Simulation summary

| Crystal | Space group | Functional | Real part of the relative permittivity at 633 nm | Optical dielectric constant (imaginary part, 633 nm) |
|---|---|---|---|---|
| Ca6Sn2NS | Fm-3m | r2SCAN+rVV10 | 12 | 3.2 |
| Sc5Rh6In | Cmmm | r2SCAN | -4.3 | 12 |
| Mg6ZnBi | Amm2 | r2SCAN | -25 | 29 |
| ZrCo4Zn8 | I4/mmm | r2SCAN | -2.2 | 20 |
| IrZnB | P2_1/m | r2SCAN | 9.7 | 20 |
| TaV4W5 | P4/mmm | r2SCAN | -0.62 | 24 |
| Cu4AlS4 | I-42m | r2SCAN | 4.5 | 0.33 |
| Sc4SbN2S | P-6m2 | r2SCAN | -1.4 | 8.0 |